DFT results

With GGA-PBE, we obtain for neutral v_Co in CoVSi (space group F-43m, no. 216) (24-atom simulation cell, with respect to the elemental phases) a ΔEf of 3.07 eV.
With DFT-LDA, we obtain for neutral H_i in Si3As4 (space group P-43m, no. 215) (Si-rich limit, 28-atom supercell) a ΔEf of 1.05 eV.